Calculated properties

amorphous In-Zn-O with In:Zn = 5:1, O atom (bonded to 3 In and 1 Zn; 3.29 Å from the defect) at an O vacancy (charge 0; the missing O was bonded to 4 In; nearest metals In at 1.8 Å, In at 2.0 Å, In at 2.8 Å, In at 2.8 Å and In at 3.7 Å); r2SCAN (remark: such values missed their lab check; a learned potential made the glass; the structure isn't a minimum in HSE06; it may ionize in a larger cell; includes a lasting rearrangement of the glass); ¹⁷O quadrupole coupling constant (C_Q) 3.95 MHz; η (EFG) 0.81
amorphous Ga-Zn-O with Ga:Zn = 5:1, O atom (bonded to 2 Ga and 1 Zn; 2.99 Å from the defect) at interstitial H (charge -1; as a hydroxyl; nearest metals Ga at 2.3 Å, Zn at 2.4 Å, Ga at 2.5 Å, Ga at 2.6 Å and Ga at 2.7 Å); r2SCAN (remark: not checked against measurements; a learned potential made the glass; metals trap two of the electrons, and in HSE06 such forms are almost never as stable as charge +1; includes a lasting rearrangement of the glass; without the cell's charged background, about 0.2 eV higher per unit of positive charge; with the core hole its sign may differ); O 1s binding energy shift in the initial-state approximation, relative to the O mean in the pristine film 0.39 eV; initial-state O 1s core-level binding energy shift relative to the same atom in the defect-free structure -0.01 eV
substitutional Ta on the Al site at the Σ3 (111)[11̄0] symmetric tilt grain boundary of CsCl-type RhAl, 1 solute atom per 0.61 nm²; r2SCAN (remark: not checked against measurements); ΔE_seg for the lowest-energy segregation site, bulk RhAl substitutional reference (negative = attractive) -0.43 eV
TiF₄ + SiH₂I₂ → TiF₃I + SiH₂FI ligand-exchange transition state in the gas phase, on the singlet potential energy surface; ωB97X-D3(BJ); r(Si–F) for the bond being formed 1.79 Å; Mayer bond order of the forming Si-F bond 0.62
(101) face of α-cristobalite (SiO₂) bearing 4.9 single silanol groups per square nanometer, reaction BuSH → SBu* + H* (by S-H scission, opening one of the surface's Si-O bonds; BuSH = butanethiol), surface cell area 1.63 nm²; rev-vdW-DF2//r²SCAN+rVV10 (remark: r2SCAN+rVV10 missed its lab check on barriers); ETS − EIS, with the adsorbed state as initial state (IS) 1.76 eV; transition-state energy relative to the separated reactants 1.11 eV
amorphous ZrO₂ on an amorphous SiO₂ substrate, Zr atom (bonded to 8 O at 2.04 to 2.53 Å; 2.1 Å into the amorphous ZrO2 from the interface) in a stack; HSE06 (remark: one small model of the interface); ground-state IAO charge of Zr 1.62 e
Si2N2O (Cmc21), B on Si's site next to a vacancy of O, charge 0, spin 1/2, about C1 symmetry, nucleus: O with 2 Si at 1.62 Å, 4.21 Å from the atom with the most spin; DD-PBE0 on HSE06 geometries; isotropic hyperfine interaction with the oxygen-17 nucleus -3.21 MHz; anisotropic ¹⁷O hyperfine coupling constant b (A∥ = a + 2b) -0.70 MHz; ¹⁷O CQ -5.40 MHz; N↑ − N↓ in the atom's Voronoi cell 0.004 electrons
bare Ru(0001) slab, full inhibitor layer of diethyl disulfide (bound by Et2S2 → 2 C2H5S*), 1.57 nm² supercell, coverage of 2.5 molecules/nm²; optB88-vdW//r²SCAN+rVV10 (remark: r2SCAN+rVV10 missed its lab check on layers' densities and losses); average energy change of the reaction per molecule -4.36 eV; reaction energy of re-inserting the least stable molecule into the layer -3.97 eV
Pb (Fm-3m), intrinsic stacking fault on (111); r2SCAN (remark: rough); dilatation normal to the fault plane 0.04 Å
Si₂₇C₁₈O₄₅H₅₄ model of organosilicate glass (SiCOH) with a methyl-to-silicon ratio of 2:3, one HCl molecule; PBE0-D3(BJ) on r²SCAN+rVV10 geometries (remark: not checked against measurements; the glass is a bond-switching model; in some cells one of the path's saddles is unconfirmed, so the barrier may be too low, or a lower path may be missing, or the top is approximate, as no saddle converged, or what the saddle joins is unconfirmed); median Ea for permeation (highest transition state on the easiest route through the glass vs. the free gas, n = 5 cells) 0.05 eV; median of ETS − E_min for diffusion over 5 cells (TS: highest point of the easiest path through the glass, min: lowest-energy site) 0.48 eV
the reaction H2* + Cl* → HCl* + H* on Al-terminated θ-CuAl2(001) precovered with 9.6 Cl per nm², 1.46 nm² cell; r²SCAN+rVV10//rev-vdW-DF2 (remark: not checked against measurements; the surface itself rearranges; an adsorbed state may be short-lived; the layer has a lower arrangement that the search missed; may include a further rebuilding of the surface); ΔE of reaction with adsorbates at infinite separation 0.60 eV
TiSi₂ (No. 70), C54 phase, b < a < c, (011)[01̄1] shear, all other stress components relaxed; r2SCAN; τ_true(γ = 1.4%) 1.97 GPa; τ_true(γ = 3.5%) 4.85 GPa; τ_true(γ = 7%) 9.21 GPa; τ_true(γ = 10.5%) 13.3 GPa; τ_true(γ = 14%) 16.8 GPa; τ_true(γ = 17.5%) 18.9 GPa
t-phase Hf₀.₅Zr₀.₅O₂ (P42/nmc) with 12.5% B (cation-site basis) and 3.12% compensating O vacancies (O-site basis), fully relaxed Hf₁₄Zr₁₄B₄O₆₂ supercell, one special quasi-random structure; r2SCAN (remark: not checked against measurements; the tetragonal cell is distorted, and is tetragonal only on average; the cell is held, and may deform if free); average high-frequency dielectric constant ε∞ 4.66
a-Ta₂O₅, reaction Ta-O + HF → Ta-F + H-O of one molecule with one Ta-O bond, bond selected as typical, Ta–O distance 1.9 Å, first shell of 6 O for the attacked Ta and 3 Ta for the leaving O, Ta–O–Ta angles involving the bond 125°, 140°; PBE0-D3(BJ) on r²SCAN+rVV10 geometries (remark: a learned potential made the glass); theoretical zone-centre energy gap of the cell prior to the molecule's arrival 5.52 eV
low-density amorphous structure of InGaZnO₄ at 5.53 grams per cubic centimetre, metal atom (of those within 4 Å) whose 1s level changes most at an O vacancy (charge +2); HSE06 ΔSCF on r²SCAN geometries (remark: not checked against measurements; a learned potential made the glass; without the cell's charged background, about 0.2 eV higher per unit of positive charge; some sites include a lasting rearrangement of the glass); average In 3d binding energy shift of the 7 In atoms coordinated by 4 O, with respect to the In average in the defect-free film 0.75 eV; average In 3d binding energy shift of the 6 In atoms coordinated by 5 O, with respect to the In average in the defect-free film 0.40 eV; Zn 2p binding energy minus its mean value in the defect-free film (averaged over 8 Zn sites) 0.89 eV; Zn 2p CLS (min. of 8 Zn sites, site BE minus average Zn BE in the defect-free film) 0.65 eV; ΔBE(Zn 2p) relative to the Zn mean in the defect-free film (max of 8 Zn sites) 1.19 eV
amorphous In-Ga-O with In:Ga = 3:1, O atom (bonded to 2 In and 1 Ga at 1.84 to 2.15 Å) (the lower in coupling of 2 such), sample 3, generated by quenching, no defect introduced; HSE06 on r²SCAN geometries (remark: such values missed their lab check; a learned potential made the glass); ¹⁷O quadrupole coupling constant (C_Q) 3.42 MHz
gaseous tetraisopropoxozirconium (Zr(OiPr)4), Zr atom (bonded to 4 O), molecule in vacuo; RPBE ΔSCF on r²SCAN+rVV10 geometries (remark: its lab check passed, but lacked some of these elements; its calibration, in a metal, may not carry over; less sure for a transition metal in a compound); Zr 3d5/2 photoelectron peak position on a vacuum-referenced binding-energy scale calibrated with one experimental line 186.30 eV
dissociative electron attachment to gas-phase Ta(GeH₃)Cl₄ yielding Cl⁻ and Ta(GeH₃)Cl₃; r²SCAN-D4//ωB97X-D3(BJ) (remark: not checked against measurements); Eth (thermochemical, 0 K) 0.41 eV
gaseous BCl(OH), name: chloro(hydroxo)boron; ωB97M-V//ωB97X-D3(BJ); ΔE_relax (cation, neutral geometry → cation geometry) -1.63 eV; anion relaxation energy, E(relaxed) − E(at neutral geometry), for an anion in loosely bound fragments -1.39 eV
bare TiN(100) slab, MoOCl4 adsorbed on a full inhibitor layer of bis(dimethylamino)dimethylsilane (bound by SiMe2(NMe2)2 → SiC4H12N* + C2H6N*; 1.1 per nm²), less one molecule per cell,, surface cell area 1.78 nm²; r²SCAN+rVV10 (remark: its electronic state is in doubt); nearest-neighbor distance from the molecule's Cl to surface Ti 2.43 Å; nearest-neighbor distance from the molecule's O to surface Ti 1.77 Å; vertical distance of the precursor's Mo above the undisturbed layer's highest heavy atom -0.7 Å; Bader charge of the adsorbate -1.89 e
Y_Zr–V_O pair at the 180° (100) DW in polar o-phase ZrO₂ (Pca2_1), with the tetragonal pattern reversed and the polar layers in register, charge +1, defect at (0, 0, 0) and (0.25, -0.25, 0.25) of the non-polar parent's cell, 3-fold O site, one defect per 51 Å² of wall, wall moving with oxygen crossing the cation plane; r²SCAN+rVV10 (remark: not checked against measurements); intrinsic domain-wall motion barrier (no defect) for the same wall area 0.077 eV
hydrogen interstitial defect in a-In-Ga-O, In/Ga = 1/2, model 3 (180 atoms/cell), Fermi level at EC, reservoir ½H₂; HSE06 (remark: a learned potential made the glass; not checked against measurements); defect formation energy at the lowest-energy site, q = +1 -0.74 eV; formation energy at the most stable site in charge state -1 (hydride only at charge -1) 0.70 eV; minimum formation energy across sites in the -1 charge state (O–H configuration with two electrons trapped nearby) 0.40 eV
Zn in place of one Ta atom 4.0 Å below the Al-terminated Al3Ta(110) surface; r²SCAN+rVV10 on rescaled rev-vdW-DF2 geometries (remark: the same calculation in rev-vdW-DF2 missed its lab check on pure metals); substitution energy E_sub (Zn on the Ta site, elemental solid reference states) 2.20 eV
two-atom system of uncharged Sc and Mn in free space, zero of energy at infinitely separated atoms, lowest electronic state obtained; scalar-relativistic LDA (remark: not checked against measurements); interaction energy at a separation of 1.8 Å -2.978 eV; interaction energy at a separation of 2 Å -2.839 eV